Calculated properties

HSE06+D3(BJ) predicts that INpO (space group #129) (remark: doubtful) has a density of states within about 0.4 eV of the Fermi level of 0.017 states/eV per atom.